F occupying the oxygen site in amorphous 1:3:6 In-Ga-Zn oxide, at the oxygen site bound to gallium at 1.82 and 1.90 Å and to zinc at 2.02 Å before defect formation
functional: HISS
remark: a learned potential made the glass; not checked against measurements; one site in one model
reaction energy for filling the oxygen vacancy with ½F₂ (charge state 0 → +1, Fermi level at the CBM, negative if favorable): -4.15 eV
reaction energy for filling the oxygen vacancy with ½F₂ (charge state +2 → +1, Fermi level at the CBM, negative if favorable): -5.43 eV

F occupying the oxygen site in amorphous 5:1:3 In-Ga-Zn oxide, on a host O site, original nearest neighbours Zn (1.91 Å), Zn (1.98 Å), In (2.29 Å) and In (2.50 Å)
functional: DD-PBE0
remark: a learned potential made the glass; not checked against measurements; one site in one model; includes a lasting rearrangement of the glass
reaction energy for filling the oxygen vacancy with ½F₂ (charge state 0 → +1, Fermi level at the CBM, negative if favorable): -5.28 eV
reaction energy for filling the oxygen vacancy with ½F₂ (charge state +2 → +1, Fermi level at the CBM, negative if favorable): -4.71 eV

N on O's site in amorphous In-Ga-Zn oxide (In:Ga:Zn = 1:2:1), at an O site originally bonded to Ga at 1.85 Å, Ga at 1.86 Å, In at 2.22 Å
functional: HSE06 (relaxed in HSE06)
remark: a learned potential made the glass; not checked against measurements, and a related check on crystals missed; one site in one model; includes a lasting rearrangement of the glass
reaction energy for filling the oxygen vacancy with ½N₂ (charge state 0 → -1, Fermi level at the CBM, negative if favorable): -0.33 eV
reaction energy for filling the oxygen vacancy with ½N₂ (charge state +2 → -1, Fermi level at the CBM, negative if favorable): 0.32 eV

N occupying the oxygen site in amorphous 1:4:1 In-Ga-Zn oxide, Ga–O bond distances of 1.83, 1.87 and 1.97 Å at this oxygen site before the defect is introduced
functional: r2SCAN
remark: a learned potential made the glass; not checked against measurements, and a related check on crystals missed; one site in one model
reaction energy for filling the oxygen vacancy with ½N₂ (charge state 0 → -1, Fermi level at the CBM, negative if favorable): -0.62 eV
reaction energy for filling the oxygen vacancy with ½N₂ (charge state +2 → -1, Fermi level at the CBM, negative if favorable): -0.89 eV

Cl-for-O substitution in amorphous In-Zn oxide with 2 In to every 1 Zn, at an O site with original bond lengths of 2.11, 2.14 and 2.16 Å (In–O) and 2.39 Å (Zn–O)
functional: HSE06
remark: a learned potential made the glass; not checked against measurements; one site in one model
reaction energy for filling the oxygen vacancy with ½Cl₂ (charge state 0 → +1, Fermi level at the CBM, negative if favorable): -2.26 eV
reaction energy for filling the oxygen vacancy with ½Cl₂ (charge state +2 → +1, Fermi level at the CBM, negative if favorable): -0.29 eV

F_O in a-Ga₂O₃, Ga–O bond distances of 1.83, 1.91 and 1.92 Å at this oxygen site before the defect is introduced
functional: HSE06 (relaxed in HSE06)
remark: a learned potential made the glass; not checked against measurements; one site in one model
reaction energy for filling the oxygen vacancy with ½F₂ (charge state 0 → +1, Fermi level at the CBM, negative if favorable): -3.36 eV
reaction energy for filling the oxygen vacancy with ½F₂ (charge state +2 → +1, Fermi level at the CBM, negative if favorable): -4.77 eV

Cl on O's site in amorphous In-Ga-Zn oxide (In:Ga:Zn = 5:1:6), mean over sites
functional: HISS
remark: a learned potential made the glass; not checked against measurements
reaction energy for filling the oxygen vacancy with ½Cl₂ (charge state 0 → +1, Fermi level at the CBM, negative if favorable): -1.73 eV
reaction energy for filling the oxygen vacancy with ½Cl₂ (charge state +2 → +1, Fermi level at the CBM, negative if favorable): -2.16 eV

N-for-O substitution in amorphous In-Zn oxide with 5 In to every 1 Zn, oxygen site, original nearest neighbors: Zn 2.07 Å, In 2.16 Å, In 2.19 Å, In 2.33 Å
functional: HISS
remark: a learned potential made the glass; not checked against measurements, and a related check on crystals missed; one site in one model
reaction energy for filling the oxygen vacancy with ½N₂ (charge state 0 → -1, Fermi level at the CBM, negative if favorable): -0.47 eV
reaction energy for filling the oxygen vacancy with ½N₂ (charge state +2 → -1, Fermi level at the CBM, negative if favorable): 0.91 eV

Cl occupying the oxygen site in amorphous 2:1:1 In-Ga-Zn oxide, O site with initial bond lengths O–Ga = 1.86 and 1.88 Å, O–Zn = 2.10 Å, O–In = 2.14 Å
functional: HSE06 (relaxed in HSE06)
remark: a learned potential made the glass; not checked against measurements; one site in one model
reaction energy for filling the oxygen vacancy with ½Cl₂ (charge state 0 → +1, Fermi level at the CBM, negative if favorable): -1.33 eV
reaction energy for filling the oxygen vacancy with ½Cl₂ (charge state +2 → +1, Fermi level at the CBM, negative if favorable): -1.58 eV

N-for-O substitution in amorphous In-Ga oxide with 1 In to every 1 Ga, O site originally coordinated by Ga (1.83 Å) and two In (2.09 and 2.10 Å)
functional: r2SCAN
remark: a learned potential made the glass; not checked against measurements, and a related check on crystals missed; one site in one model
reaction energy for filling the oxygen vacancy with ½N₂ (charge state 0 → -1, Fermi level at the CBM, negative if favorable): 0.39 eV
reaction energy for filling the oxygen vacancy with ½N₂ (charge state +2 → -1, Fermi level at the CBM, negative if favorable): 1.41 eV

O-site Cl dopant in low-density a-InGaZnO₄ (5.53 g/cc), at the oxygen site bound to gallium at 1.81 and 1.90 Å and to indium at 2.14 Å before defect formation
functional: HSE06
remark: a learned potential made the glass; not checked against measurements; one site in one model
reaction energy for filling the oxygen vacancy with ½Cl₂ (charge state 0 → +1, Fermi level at the CBM, negative if favorable): -1.70 eV
reaction energy for filling the oxygen vacancy with ½Cl₂ (charge state +2 → +1, Fermi level at the CBM, negative if favorable): -1.41 eV

F-for-O substitution in amorphous Ga-Zn oxide with 2 Ga to every 1 Zn, Ga–O bond distances of 1.89, 1.93 and 1.96 Å at this oxygen site before the defect is introduced
functional: HSE06
remark: a learned potential made the glass; not checked against measurements; one site in one model
reaction energy for filling the oxygen vacancy with ½F₂ (charge state 0 → +1, Fermi level at the CBM, negative if favorable): -4.70 eV
reaction energy for filling the oxygen vacancy with ½F₂ (charge state +2 → +1, Fermi level at the CBM, negative if favorable): -4.35 eV

N-for-O substitution in amorphous In-Ga oxide with 1 In to every 5 Ga, at the oxygen site bound to gallium at 1.87 and 1.94 Å and to indium at 2.16 Å before defect formation
functional: DD-PBE0
remark: a learned potential made the glass; not checked against measurements, and a related check on crystals missed; one site in one model
reaction energy for filling the oxygen vacancy with ½N₂ (charge state 0 → -1, Fermi level at the CBM, negative if favorable): -1.56 eV
reaction energy for filling the oxygen vacancy with ½N₂ (charge state +2 → -1, Fermi level at the CBM, negative if favorable): -3.44 eV

N on O's site in amorphous In-Ga oxide (In:Ga = 3:1), at an O site originally bonded to Ga at 1.84 Å, Ga at 1.88 Å, In at 2.18 Å
functional: r2SCAN
remark: a learned potential made the glass; not checked against measurements, and a related check on crystals missed; one site in one model
reaction energy for filling the oxygen vacancy with ½N₂ (charge state 0 → -1, Fermi level at the CBM, negative if favorable): 0.25 eV
reaction energy for filling the oxygen vacancy with ½N₂ (charge state +2 → -1, Fermi level at the CBM, negative if favorable): 0.67 eV

N-for-O substitution in amorphous Ga-Zn oxide with 1 Ga to every 5 Zn, at an O position whose bonds to Zn were 1.89, 1.94, 1.96 and 2.19 Å long before the defect was created
functional: HISS
remark: a learned potential made the glass; not checked against measurements, and a related check on crystals missed; one site in one model
reaction energy for filling the oxygen vacancy with ½N₂ (charge state 0 → -1, Fermi level at the CBM, negative if favorable): 0.07 eV
reaction energy for filling the oxygen vacancy with ½N₂ (charge state +2 → -1, Fermi level at the CBM, negative if favorable): -1.11 eV

N on O's site in amorphous In-Ga-Zn oxide (In:Ga:Zn = 1:1:2), at an O site originally bonded to Zn at 1.98 Å, In at 2.11 Å, Zn at 2.13 Å, In at 2.21 Å
functional: HSE06 (relaxed in HSE06)
remark: a learned potential made the glass; not checked against measurements, and a related check on crystals missed; one site in one model
reaction energy for filling the oxygen vacancy with ½N₂ (charge state +2 → -1, Fermi level at the CBM, negative if favorable): -0.70 eV